{"formula": "SrCoMoN3", "sg": "P21", "xc": "r²SCAN", "net magnetic moment [μB per atom]": 0.33}